When an N atom (in a molecule with no bond to the surface; bonded to H, C and N; donating an H bond to O) of intact adsorbed 1,2,4-triazole on a-SiO2 (4.1 Si-CH3/nm²) (adsorbed at an areal density of 0.69/nm²) is calculated with r²SCAN ΔSCF on r²SCAN+rVV10 geometries (remark: not checked against measurements; one small patch, and a learned potential made the glass), the core-level N 1s binding-energy shift (relative to N bonded to H, C and N in gaseous triazole) is -1.89 eV, the initial-state part of the N 1s shift (relative to N bonded to H, C and N in gaseous triazole) is -0.67 eV and the final-state (screening) part of the N 1s shift (relative to N bonded to H, C and N in gaseous triazole) is -1.22 eV. We ran harmonic transition-state theory on RPBE//rev-vdW-DF2 on c-[C(CH)CHCHCHCHCH]* + O* → c-[C(C)CHCHCHCHCH]* + OH* on Mo(110) and found that its log10 of the site-normalized forward rate constant in s⁻¹ at unit coverages, 200 °C is -0.2, its log10 of the site-normalized forward rate constant in s⁻¹ at unit coverages, 300 °C is 2.1, its log10 of the site-normalized forward rate constant in s⁻¹ at unit coverages, 400 °C is 3.8 and its log10 k_b (s⁻¹ per site, unit coverages) at 300 °C is 9.6. When the reaction ZnEt2 → ZnEt* + Et* (ZnEt2 = diethylzinc) on clean (100)-oriented TiN surface (slab cell with a surface area of 1.16 nm²) is calculated with optB88-vdW//r²SCAN+rVV10 (remark: not checked against measurements), the ΔE, separated reactants → adsorbed products is -0.40 eV. We ran r²SCAN+rVV10 on one Al atom on free-standing graphene with a single C vacancy under 6% biaxial tensile strain (adatom binding site, substrate supercell of 71 atoms) and found that its φ on the metal-atom side is 4.83 eV. We ran r²SCAN+rVV10 on the band of the symmetric C-H stretch of CH3 bonded to Si (3 modes per cell) at the reacting site after the step O-H* + SiMe3(NMe2) → O-SiMe3* + HNMe2 on hydroxylated bixbyite In2O3(111) surface with 3.4 bridging OH/nm² (A_cell = 1.8 nm²) (remark: such values missed their lab check in r2SCAN+rVV10; noisy force constants; the product may have lower forms) and found that its harmonic wave number of the lowest-energy mode in the band is 2966 1/cm and its position of the band's highest-lying mode in the harmonic approximation is 2999 1/cm. We ran HSE06 on r²SCAN+rVV10 geometries on wz-Al0.75Sc0.25N with a cation-site Y concentration of 16.7% (-1% biaxially strained (0001) film, disorder represented by a single Al28Sc12Y8N48 SQS, concerted polarization flip through the flat-layered hexagonal structure) (remark: not checked against measurements) and found that its ferroelectric switching barrier is 291.2 meV per formula unit. When the second transition state in the aqueous cleavage of the Ge-Si bond of Ge(OSiH3)3-SiH3 (a cluster model of SiGe under its native oxide) by OH⁻ (3 further explicit waters, etchant at 1 mol/L, associative path; at this point: Ge-Si breaks) is calculated with ωB97M-V/SMD//B3LYP-D4, the Wiberg bond order between the central Ge and the leaving Si is 0.13, the IAO net charge q(Ge) of the central atom is 1.74 e and the leaving Si atom charge (IAO) is -0.26 e. When a Zn atom (bonded to 6 O at 2.03 to 2.44 Å) in amorphous indium gallium zinc oxide with an atomic ratio of In:Ga:Zn = 1:1:4 (quenched, defect-free, sample ID 3) is calculated with LAK on r²SCAN geometries (remark: such values missed their lab check; a learned potential made the glass), the QCC C_Q for Zn-67 is 14.9 MHz. We ran B3LYP-D4/C-PCM on the aqueous oxidation of the Si-B bond of Si(OH)3-BH3⁻ (a cluster model of boron-doped silicon) by peracetic acid (oxidation in a single elementary step, 1 molar etchant, 3 more waters included explicitly) (remark: this method missed its lab check) and found that its ΔG at 25 °C from the lower to the upper of the two points defining the ωB97M-V barrier is 79.1 kJ/mol. When the gas-phase reaction Rh(Me-amd)(C2H4)2 + H2 → RhH(C2H4)2 + HMe-amd (Me-amd: N,N'-dimethylacetamidinato) is calculated with transition-state theory on PBE0-D3(BJ) (remark: not checked against measurements; the saddle lies below the separated products; oxidative addition wasn't searched), the log10 of the reaction frequency per molecule (s⁻¹) in 100 Pa of co-reactant at 200 °C is -3.7, the log10 of the reaction frequency per molecule (s⁻¹) in 100 Pa of co-reactant at 300 °C is -2.5 and the log10 of the reaction frequency per molecule (s⁻¹) in 100 Pa of co-reactant at 400 °C is -1.7. In experiments on Si (Fd-3m), the defect level below the conduction band is 0.16 eV (for Ir, donor, interstitial, tentative assignment). When Ir in an interstitial position in diamond cubic Si (most favourable atomic arrangement for each defect charge) is calculated with HSE06 hybrid DFT (remark: the spin is unsure), the charge-state transition level (+/0) referenced to the VBM is 0.31 eV, the pressure coefficient of ε(+1/0) − E_V is -12 meV/GPa and the d[E_C − ε(+1/0)]/dP is -6 meV/GPa. We ran r2SCAN meta-GGA on an O atom (neighbours Zn at 1.95 Å (which has 3 O), Zn at 1.95 Å (4 O), Zn at 2.09 Å (5 O), In at 2.10 Å (5 O); 2.7 Å from the defect) at an O vacancy holding two H (charge 0; as two H on metals; the missing O was bonded to 1 In, 1 Ga and 1 Zn; nearest metals Zn at 2.1 Å, In at 2.1 Å, Zn at 2.7 Å, Ga at 3.0 Å and Ga at 3.1 Å) in a-InGaZnO4 model prepared by cooling at 3 K/ps (remark: not checked against measurements; a learned potential made the glass; with the core hole its sign may differ) and found that its O 1s binding energy shift without final-state effects, relative to the O average in the defect-free film is -0.42 eV and its O 1s BE shift (initial state only, same atom, defective minus pristine) is -0.65 eV.